With scalar-relativistic r²SCAN, we obtain for an isolated pair of neutral Au and Bi atoms (lowest electronic state found, positive if the Bi end is positive) a net electric dipole at a pair distance of 1.6 Å of 0.03 D, a net electric dipole at a pair distance of 1.8 Å of -0.28 D, a net electric dipole at a pair distance of 2 Å of -0.34 D, a net electric dipole at a pair distance of 2.2 Å of -0.19 D and a net electric dipole at a pair distance of 2.4 Å of 0.10 D.